First-principles data

We ran r2SCAN+rVV10 on the reaction O-[C6H11]* + Ru(EtCp)2 → O-Ru(EtCp)* + [C6H11]EtCp (Ru(EtCp)2 = bis(ethylcyclopentadienyl)ruthenium) at a full inhibitor layer of 3-hexyne (bound by hexyne + H* → C6H11*; 2.8 per nm²), less one molecule per cell, on Cu2O(100) with 5.6 bridging OH/nm² (model of native copper oxide) (simulation cell cross-section 1.43 nm²) (remark: not checked against measurements) and found that its reaction energy from the separated reactants to the adsorbed products is 1.29 eV and its reaction energy from the separated reactants to the separated products is 1.69 eV. When the reaction O-[C3H9Si]* + AlHMe2 → O-AlHMe* + [C3H9Si]Me (AlHMe2 = hydridodimethylaluminium) at a full inhibitor layer of (dimethylamino)trimethylsilane (bound by SiMe3(NMe2) + H* → SiC3H9* + C2H7N; 2.8 per nm²), less one molecule per cell, on amorphous SiO2 with 4.1 OH per nm² (1.45 nm² cell, gas at 10 Pa) is calculated with transition-state theory on ωB97M-V//r2SCAN+rVV10 (remark: not checked against measurements; one patch of a glass that a learned potential made; the slab has a lower form; with estimated vibrations), the log10[k(250 °C)/s⁻¹] for the adsorbed precursor state reacting is -2.9. We ran HSE06-D3(BJ)//r2SCAN+rVV10 with a CCSD(T) cluster correction on the reaction Si-H* + MoCl5 → Si-Cl* + MoHCl4 on 4H-SiC(0001), with one H on each top Si atom (0.98 nm² cell) (remark: r2SCAN+rVV10 missed its lab check on barriers; on the hexagonally stacked one of this polytype's two terraces) and found that its ETS relative to the separated reactants is 0.84 eV. When the reaction Cl* + Hf(NMe2)4 → NMe2* + HfCl(NMe2)3 (Hf(NMe2)4 = tetrakis(dimethylamido)hafnium) on chlorinated (-111) surface of monoclinic HfO2 with terminal and bridging Cl coverages of 2.3 and 6.9 nm⁻², respectively (simulation cell cross-section 1.31 nm²) is calculated with optB88-vdW//r2SCAN+rVV10 (remark: not checked against measurements; includes the strain of a crowded layer), the reaction energy from the separated reactants to the adsorbed products is -0.90 eV, the reaction energy from the separated reactants to the separated products is -0.11 eV and the gaseous product desorption energy is 0.79 eV. When the reaction MoOCl4 → MoOCl3* + Cl* at a full inhibitor layer of butanethiol (bound by BuSH → C4H9S* + ½ H2; 6.1 per nm²), less one molecule per cell, on bare tungsten(110) (simulation cell cross-section 1.48 nm²) is calculated with r2SCAN+rVV10 (remark: not checked against measurements; other bonds change too; the inhibitors move aside, over an unknown barrier; the reference layer relaxed to a lower form), the reaction energy from the separated reactants to the adsorbed products is -4.60 eV. We ran transition-state theory on HSE06-D3(BJ)//r2SCAN+rVV10 on AsH3 adsorbed on Ge(100) (2×1) reconstructed surface with every dimer atom capped by one H (simulation cell cross-section 1.28 nm²) (remark: not checked against measurements) and found that its decadic logarithm of the molecular desorption rate constant in s⁻¹ at 150 °C is 11.4, its decadic logarithm of the molecular desorption rate constant in s⁻¹ at 250 °C is 12.0, its decadic logarithm of the molecular desorption rate constant in s⁻¹ at 350 °C is 12.4 and its decadic logarithm of the molecular desorption rate constant in s⁻¹ at 450 °C is 12.6. We ran transition-state theory on optB88-vdW//r2SCAN+rVV10 on the reaction O-[C3H9Si]* + Hf(NMe2)4 → O-Hf(NMe2)3* + [C3H9Si]NMe2 (Hf(NMe2)4 = tetrakis(dimethylamido)hafnium) at a full inhibitor layer of (dimethylamino)trimethylsilane (bound by SiMe3(NMe2) + H* → SiC3H9* + C2H7N; 2.8 per nm²), less one molecule per cell, on hydroxylated wurtzite ZnO(0001), with 5.6 bridging OH per nm² (1.44 nm² cell, gas at 10 Pa) (remark: not checked against measurements; an unconfirmed saddle; the polar slab has an unscreened field; with estimated vibrations) and found that its log10[k(250 °C)/s⁻¹] for the adsorbed precursor state reacting is -1.6. We ran r2SCAN+rVV10 on the reaction MoO2Cl2 → MoO2Cl* + Cl* at a full inhibitor layer of bis(dimethylamino)dimethylsilane (bound by SiMe2(NMe2)2 → SiC4H12N* + C2H6N*; 1.3 per nm²), less one molecule per cell, on bare C54-TiSi2(001) slab (simulation cell cross-section 1.57 nm²) (remark: not checked against measurements; other bonds change too; the slab has a lower form) and found that its reaction energy from the separated reactants to the adsorbed products is -6.44 eV.